Calculated properties

Calculations on the [MoO2(C3H2O4)(C3H3O4)(OH)]²⁻ dianion in the aqueous phase (octahedral, singlet, ligand bound by 3 carboxyl O, protonated at carboxyl O; ligand, in any protonation state: malonate) with ωB97M-V/SMD//B3LYP-D4 with 12 explicit outer waters yield a total intrinsic atomic orbital charge on the outer waters of -0.43 e.
With r2SCAN+rVV10, we obtain for polar orthorhombic (Pca21) ZrO2 with S on 1.56% of the anion sites (stress-free, Zr32O63S cell, uniform polarization reversal with the polar and spacer layers swapping roles) (remark: this method missed its lab check; the saddle didn't fully converge; real films switch at far lower fields) an intrinsic coercive field from the path's steepest slope (forward) of 10.3 MV/cm and an intrinsic coercive field from the path's steepest slope (backward) of 7.9 MV/cm.
Calculations on an F atom (in C4F5; bonded to C; F-C 1.36 Å) of reacted hexafluorobutadiene (split into C4F5 (on O) and F (on Hf)) on aminated m-HfO2(001) surface with bridging NH2 and bridging OH coverages of 3.8 and 3.8 nm⁻², respectively (surface coverage 0.95 nm⁻²) with r2SCAN ΔSCF on r2SCAN+rVV10 geometries (remark: not checked against measurements; the surface is metastable, as it has a lower form; other products may be lower; less sure, as electrons probably drifted into a level that the hole pulls down) yield a core-level F 1s binding-energy shift (relative to F bonded to C in gaseous C4F6, F-C 1.35 Å) of -2.05 eV and a final-state (screening) part of the F 1s shift (relative to F bonded to C in gaseous C4F6, F-C 1.35 Å) of -1.12 eV.
With r2SCAN+rVV10, we obtain for Y- and Cl-doped o-Hf0.5Zr0.5O2 (Pca2₁), Y on 6.25% of cation sites and Cl on 3.12% of anion sites (unstressed, one Hf15Zr15Y2O62Cl2 special quasi-random structure, single-domain, long axis labelled 1, positive 3 along the polarization relative to the fluorite parent phase) (remark: not checked against measurements) an elastic constant C11 of 368 GPa, an elastic constant C22 of 364 GPa, an elastic constant C33 of 356 GPa, an elastic constant C23 of 119 GPa, an elastic constant C13 of 103 GPa and an elastic constant C12 of 142 GPa.
Calculations on the gas-phase reaction SiCl2(OH)2 + H2O → SiCl(OH)3 + HCl with ωB97X-D3(BJ) yield a Si-Cl distance (reacting bond in the first reactant) of 2.04 Å, a Si-Cl Mayer bond order (reacting bond in the first reactant) of 1.18, a Hirshfeld charge on the Si in the first reactant of 0.47 e, a H-O distance (reacting bond in the second reactant) of 0.96 Å and a H-O Mayer bond order (reacting bond in the second reactant) of 1.00.
Calculations on layered hexagonal AlN co-doped with 16.7 cat% Ca and 16.7 cat% Zr, held flat (film constrained in plane to the (0001) net of the wurtzite phase, equibiaxial strain +2%, alloy modeled by one Al32Ca8Zr8N48 SQS) with PBEsol (remark: the same calculation in HSE06 missed its lab check) yield a theoretical band gap (counting any defect levels) of 0.62 eV.
With r2SCAN, we obtain for calcium- and titanium-codoped wurtzite AlN, with 16.7% and 16.7% of cation sites occupied, respectively ((0001) layer under equibiaxial strain of -1%, one Al32Ca8Ti8N48 special quasi-random cell, domain-wall-free polarity inversion through the h-BN-like layered structure) (remark: not checked against measurements) a switching barrier of 412.0 meV per formula unit, an energy of the reversed state relative to the start, with the dopants left in place of -4.6 meV per formula unit and a spontaneous polarization (half the charge switched along c) of 123.8 μC/cm².
Calculations on a Zn atom (neighbours O at 1.92, 1.96 and 1.97 Å; nearest metal Zn at 2.91 Å; 4.09 Å from the defect) at an O vacancy holding one H (charge 0; as H on metal; the missing O was bonded to 1 In and 3 Zn; nearest metals Zn at 1.9 Å, Zn at 2.2 Å, Zn at 2.2 Å, In at 2.7 Å and Zn at 3.1 Å) in amorphous indium-zinc oxide (1:5 In:Zn) with LAK on r2SCAN geometries (remark: not checked against measurements; a learned potential made the glass; it may ionize in a larger cell; the isotropic part lacks core polarization; this form is never the stable one in HSE06) yield an isotropic ⁶⁷Zn hyperfine coupling of 155 MHz, a principal ⁶⁷Zn hyperfine value (smallest in size) of 146 MHz, a principal ⁶⁷Zn hyperfine value (middle in size) of 149 MHz and a principal ⁶⁷Zn hyperfine value (largest in size) of 171 MHz.
With RPBE//rev-vdW-DF2, we obtain for the reaction RuO4* → RuO3* + O* on Ru(10-15) precovered with 8.9 CO per nm² (1.35 nm² cell) (remark: the layer rearranges into a higher form than its reference, and a lower one may exist; the barrier may be too high, as the path starts above the reactants' lowest state; the search may have missed a lower arrangement of the layer; the saddle is mainly another motion than the bond's breaking) an activation barrier from the adsorbed reactant of 0.71 eV.
Calculations on gaseous InCp (name: (cyclopentadienyl)indium) with binary-encounter-Bethe (BEB) theory on G0W0 levels//ωB97X-D3(BJ) (remark: this method missed its lab check) yield a peak total electron-impact ionization cross section of 17.0 Å².
With r2SCAN, we obtain for a Ga atom (neighbours O at 1.82, 1.82, 1.88 and 1.91 Å; nearest metal Ga at 2.83 Å; 2.61 Å from the defect) at interstitial H (charge +1; as a hydroxyl; nearest metals Zn at 2.4 Å, Ga at 2.6 Å, In at 2.7 Å, Ga at 2.9 Å and Ga at 3.3 Å) in amorphous In-Ga-Zn oxide (In:Ga:Zn = 1:4:1) (remark: not checked against measurements; a learned potential made the glass; without the cell's charged background, about 0.2 eV higher per unit of positive charge; with the core hole its sign may differ) an initial-state Ga 1s binding-energy shift (relative to its element's mean in the defect-free film) of 0.28 eV and an initial-state Ga 1s binding-energy shift (relative to the same atom without the defect) of 0.54 eV.
With rev-vdW-DF2//r2SCAN+rVV10, we obtain for the etch step Br2(g) → Br (on a further Ge and a further Ge) + Br (on a further H), with the surface's Ge-Ge and Ge-H parted, which frees HBr (the first reaction of Br2 near the Ge-Ge back bond of (*Ge)(*GeH)2GeH) on Ge(110), with one H on each top Ge atom (1.36 nm² cell) (remark: r2SCAN+rVV10 missed its lab check on barriers; another bond may react more easily) an activation barrier (from the adsorbed state) of 0.54 eV, a transition-state energy (relative to the separated reactants) of 0.11 eV and a reverse barrier of 0.70 eV.
Calculations on N2H4* dissociation to NH2NH* + H* on Cl/Mo(110) with 5.3 Cl atoms/nm² (supercell area of 1.12 nm²) with r2SCAN+rVV10//rev-vdW-DF2 (remark: not checked against measurements; the layer rearranges into a higher form than its reference, and a lower one may exist) yield a reaction energy (each species adsorbed separately) of -0.92 eV.
Calculations on an O atom (bonded to 3 Al at 1.75 to 1.94 Å; 2.4 Å from the defect's centre; 3.0 Å into the amorphous Al2O3 from the electrode's outer plane) at an O vacancy (1.2 Å outside the electrode's outer plane) in a stack of amorphous Al2O3 between Mo(110) electrodes with 6.2 more O per nm² with PBEsol ΔSCF on r2SCAN geometries (remark: atoms' shifts narrowly missed their lab check; one small model of the interface; the stack has a lower, rebuilt form; the oxide's binding energies are probably too high) yield a core-level O 1s binding energy (from the Fermi level, calibrated to one measured line) of 531.34 eV.
With r2SCAN, we obtain for P diffusion in bulk Ir (remark: this method missed its lab check) a migration barrier of the pair of substitutional P and a vacancy on Ir sites of 1.55 eV.
With rev-vdW-DF2, we obtain for the band of the antisymmetric N-H stretch of NH2 bonded to two Rh (2 modes per cell) at the reacting site after the step N2H4 → NH2* + NH2* (N2H4 dissociates at its N-N bond) on adsorbate-free Rh(111) (1.0 nm² surface cell) (remark: the product may have lower forms) a mean length of the stretching bonds of 1.027 Å.
With HSE06 on r2SCAN geometries, we obtain for an In atom (bonded to 5 O; to 6 O without the defect; 2.58 Å from the defect) at an O vacancy (charge 0; the missing O was bonded to 3 In and 1 Zn; nearest metals In at 1.7 Å, Zn at 1.9 Å, In at 2.5 Å, In at 2.6 Å and In at 3.2 Å) in amorphous oxide with a metal composition of In:Ga:Zn = 2:1:3 (remark: such values missed their lab check, which had only other elements; a learned potential made the glass; includes a lasting rearrangement of the glass) a quadrupole coupling C_Q of ¹¹⁵In of -182 MHz.
With TASK on r2SCAN geometries, we obtain for InGaZnO4 (R3m) with Se on 11.1% of the Ga sites (1.4×10²¹ cm⁻³) (crystal with Ga and Zn in separate layers, periodic array of neutral dopants, at the undoped r2SCAN lattice, site symmetry m, no spin-orbit coupling) (remark: not checked against measurements; another form is close in energy, and other methods may prefer it) a mean energy of the majority-spin Se p level in the conduction band (above the valence band edge) of 4.87 eV, a bottom of the majority-spin Se p level in the conduction band (above the valence band edge) of 4.71 eV, a top of the majority-spin Se p level in the conduction band (above the valence band edge) of 5.10 eV, a filling of the majority-spin Se p level in the conduction band of 0.0 % and a share on Se of the majority-spin Se p level in the conduction band of 39 %.
With rev-vdW-DF2//r2SCAN+rVV10, we obtain for methanol adsorbed on clean GaSb(110) (associative (non-dissociative) adsorption at 0.63 nm⁻²) (remark: the same calculation in r2SCAN+rVV10 missed its lab check) an adsorption energy (negative if bound) of -0.74 eV.
Calculations on Mo on In's site next to a vacancy of In in bixbyite In2O3 (Ia-3) (on the In site with 6 O neighbours at a mean 2.19 Å and the In site with 6 O neighbours at a mean 2.19 Å, net spin 0 μB at charge +2 and 1 μB at charge +1, in a metastable form at charge +1) with HISS + one-dimensional multiphonon theory with HSE06 coupling (remark: one charge is never the lowest (negative U); other routes probably dominate; such values missed their lab check badly, and real capture can be far faster) yield a direct multiphonon capture cross-section at 300 K (electron capture at charge +2) of 1.1e-16 cm².
With LAK on r2SCAN geometries, we obtain for GaAlAs2 (P-4m2) with Se on 1.56% of the As sites (3.4×10²⁰ cm⁻³) (ordered alloy, periodic array of neutral dopants, at the undoped r2SCAN lattice, no spin-orbit coupling) (remark: not checked against measurements) an energy of the conduction valley at Γ relative to the band edge (undoped host) of 0.144 eV, a change on doping in the energy of the conduction valley at Γ relative to the band edge of -0.014 eV, an energy of the conduction valley at 0.94 of the way from Γ to M relative to the band edge (undoped host) of 0.248 eV and a change on doping in the energy of the conduction valley at 0.94 of the way from Γ to M relative to the band edge of 0.019 eV.
With optB86b-vdW, we obtain for a bilayer of GaSe-type GaInTe2 (Te-Ga-In-Te from the bottom) on GaSe-type GaInTe2 (Te-In-Ga-Te from the bottom) midway between AbbA BaaB and AbbA CbbC stacking (bottom-up stacking notation, uppercase anions) (remark: not checked against measurements; sensitive to the choice of valence shells) an energy relative to AbbA BaaB stacking of 18.42 meV per unit cell and an interlayer spacing between the facing atomic planes of 3.486 Å.
With HISS, we obtain for near-interfacial V_O defect with one N atom added, a-HfO2 on a-InGaZn4O7 (in the amorphous HfO2, 1.0 Å away from interface 1) (remark: one site in one model; shallow levels aren't counted; includes a wider rearrangement of the stack; a more oxidized form may be more stable) a stable charge with the Fermi level at the VBM of amorphous InGaZn4O7 of 5 e.
Calculations on vacancy-mediated zirconium diffusion in rhodium aluminide (RhAl) (Pm-3m) (replacing aluminum, with an aluminum-site vacancy as its partner) with RPBE on r2SCAN geometries (remark: not checked against measurements) yield a solute-vacancy binding energy (positive if they attract) of 0.12 eV.
With LAK on r2SCAN geometries, we obtain for an O atom (bonded to 4 Zn; 2.82 Å from the defect) at interstitial H (charge -1; as a hydroxyl; nearest metals Zn at 2.3 Å, Zn at 2.4 Å, Zn at 2.4 Å, In at 2.7 Å and Zn at 2.8 Å) in amorphous In-Zn oxide (In:Zn = 1:3) (remark: such values missed their lab check; a learned potential made the glass; it may ionize in a larger cell; metals trap two of the electrons, and in HSE06 such forms are almost never as stable as charge +1; includes a lasting rearrangement of the glass) a quadrupole coupling C_Q of ¹⁷O of 1.10 MHz.
With ωB97X-D3(BJ), we obtain for gaseous MnCp(CO)2(NH3)⁺ (doublet, cation of: amminedicarbonyl(cyclopentadienyl)manganese) a zero-point energy of 3.876 eV.
With HSE06, we obtain for N on O's site next to N on O's site in monoclinic ZrO2 (P21/c) (charge -1, spin 1/2, on the O site with 4 Zr at a mean 2.21 Å and the O site with 4 Zr at a mean 2.21 Å, about Ci symmetry, nucleus: O with 4 Zr at 2.15 to 2.26 Å, 2.73 Å from the atom with the most spin, mean of 2 alike) (remark: this charge is never the stable one) a principal ¹⁷O hyperfine value (smallest in size) of 0.01 MHz, a principal ¹⁷O hyperfine value (middle in size) of 0.48 MHz, a principal ¹⁷O hyperfine value (largest in size) of -3.18 MHz and a core-polarization part of the isotropic ¹⁷O hyperfine coupling of 0.77 MHz.
Calculations on an O atom (neighbours Ga at 1.84 Å (which has 4 O), Zn at 1.90 Å (4 O), In at 2.05 Å (3 O); 2.58 Å from the defect) at an O vacancy holding one H (charge -1; as H on metal; the missing O was bonded to 3 In; nearest metals In at 1.8 Å, In at 2.3 Å, In at 2.5 Å, Zn at 2.9 Å and Ga at 3.0 Å) in amorphous oxide with a metal composition of In:Ga:Zn = 2:3:1 with HSE06 ΔSCF on r2SCAN geometries (remark: not checked against measurements; a learned potential made the glass; metals trap two of the electrons, and in HSE06 such forms are almost never as stable as charge +1; without the cell's charged background, about 0.2 eV higher per unit of positive charge) yield a core-level O 1s binding-energy shift (relative to its element's mean in the defect-free film) of -0.24 eV.
Calculations on an O monovacancy near the interface of Al2O3-capped, In-terminated InAs(001) (4.5 Å into the amorphous Al2O3 from interface 2, the lower cation-terminated (001) face of InAs against Al2O3, at a site bonded to 3 Al, Fermi level at the VBM of InAs, against O2 molecules) with HISS (remark: one site in one model; not checked against measurements) yield a formation energy (charge +1) of 5.74 eV and a formation energy (charge 0) of 6.33 eV.
With HSE06 ΔSCF on r2SCAN+rVV10 geometries, we obtain for an Al atom (bonded to 3 C, and to O of the surface) of intact adsorbed AlMe3 on a-Si2N2O terminated by NH2 (1.7 nm⁻²), OH (3.4 nm⁻²) and NH (3.4 nm⁻²) (surface coverage 0.85 nm⁻²) (remark: not checked against measurements; one small patch, and a learned potential made the glass; the surface is metastable, as it has a lower form) a core-level Al 2p3/2 binding-energy shift (relative to Al bonded to 3 C in gaseous AlMe3) of -2.19 eV.
Calculations on the gas-phase dissociation TiH(iPr)3⁺ (rearranged) → Ti(iPr)3 + H⁺ with ωB97M-V//ωB97X-D3(BJ) (remark: not checked against measurements) yield a dissociation energy at 0 K of 10.66 eV.
Calculations on an N dangling bond + H, backed by two Si, near the interface of Si3N4 on polar Al0.25Ga0.75N faces (interface 1, a-Si3N4 on the metal face of Al0.25Ga0.75N(0001), 5.3 Å into the Si3N4) with r2SCAN (remark: one site in one model; a lower structure may be missing; not checked against measurements) yield a passivation reaction energy (negative if exothermic) exchanging atoms with H2 molecules (Fermi level at mid-gap of Al0.25Ga0.75N) of -2.02 eV.